Simulation summary

- Pb3Te4 (R-3m, No. 166): HSE06 (remark: doubtful: it includes the strain energy of another functional's geometry) energy of formation -0.24 eV/atom
- Cd4Bi (P-3m1, No. 164): PBEsol energy of formation 0.08 eV/atom
- LaGaSeS (Pm, No. 6): HSE06 energy of formation -1.58 eV/atom
- CdZn2Se2Te (P3m1, No. 156): rMS-RPBEl energy of formation -0.48 eV/atom
- CaSc2Ir3 (P4/mmm): HSE06 energy of formation -0.85 eV/atom
- Ba2IrPtO6 (Fm-3m): SCAN (remark: not the ground state; doubtful: it includes the strain energy of another functional's geometry) energy of formation -1.63 eV/atom
- Be3ZnS2Se2 (R3m, No. 160): SevenNet-l3i5 (machine-learned potential) energy of formation -0.85 eV/atom
- CaScSeS (R3m, No. 160): RPA@r²SCAN energy of formation -2.09 eV/atom
- BaCuSn (P-6m2): WC energy of formation -0.37 eV/atom
- La2YAlN (P4/mmm): LDA energy of formation -0.92 eV/atom
- Nb2ZnC (P63/mmc, No. 194): PBEsol energy of formation -0.43 eV/atom
- Y3Zn2Al (P4/mmm): r²SCAN energy of formation -0.43 eV/atom
- Mg2BeHgZn2TeS5 (P1): PBEsol energy of formation -0.86 eV/atom
- Pb2HfGeN4 (Cm, No. 8): HSE06 energy of formation -0.23 eV/atom
- PbMoF6 (R-3): PBEsol energy of formation -2.38 eV/atom
- TiRu2MoN4 (P3m1): PET-OMat-S (machine-learned potential) energy of formation -0.18 eV/atom
- MgCd2S3 (Immm, No. 71): r²SCAN energy of formation -1.02 eV/atom
- Rb2GeCl5Br (I4mm, No. 107): PET-OMAD-S (machine-learned potential) energy of formation -1.41 eV/atom
- ZrNi2Ge (P63/mmc, No. 194): LAK (remark: doubtful: it includes the strain energy of another functional's geometry) energy of formation -0.54 eV/atom
- Na2YBiSe4 (P2/m): PET-MAD-S 1.6 (machine-learned potential) energy of formation -1.42 eV/atom
- Hf3SiC (Pm-3m, No. 221): AM05 energy of formation -0.45 eV/atom
- HfZrO (P3m1, No. 156): HSE06 energy of formation -1.80 eV/atom
- Ru3CN2 (Amm2, No. 38): rev-vdW-DF2 energy of formation 0.58 eV/atom
- Zr3RhPd2Al3 (P-62m): SevenNet-0 (machine-learned potential) (remark: doubtful: it relaxed to a cell whose proportions differ from the given one's by over 8%) energy of formation -0.82 eV/atom